Calculated properties

At the DFT-HSE06 level, an As dangling bond (backed by one Al, one Ga and one In) with O in place of the As near the interface of Al2O3 on As-terminated In0.5Ga0.5As(001) (0.8 Å from interface 2 on the In0.5Ga0.5As side, bottom As-terminated In0.5Ga0.5As(001) surface in contact with Al2O3) (remark: one site in one model; shallow levels aren't counted) shows an equilibrium trap charge state with the Fermi level at E_v of In0.5Ga0.5As of 0.00 e and a q (E_F at In0.5Ga0.5As CBM) of -2 e.